We ran r²SCAN on an In atom (bonded to 5 O; 3.32 Å from the defect) at interstitial H (charge -1; as H on metal; nearest metals Zn at 1.7 Å, In at 2.2 Å, In at 2.2 Å, Ga at 2.9 Å and In at 3.3 Å) in low-density amorphous structure of InGaZnO₄ at 4.75 grams per cubic centimetre (remark: such values missed their lab check, which had only other elements; a learned potential made the glass; usually not the lowest form at this charge; includes a lasting rearrangement of the glass) and found that its ¹¹⁵In nuclear quadrupole coupling constant (C_Q) is -173 MHz and its EFG tensor asymmetry is 0.61.